CdZn3S3Te (space group Cm) | WC | volume: 23.0 Å³ per atom